First-principles data

LDA gives NiPdMnFe [Pmmm] a magnetic moment per atom of 1.6 μ_B/atom.
PBE predicts that Cu3NiCo4 [P2] has a magnetic moment per atom of 0.9 μ_B/atom.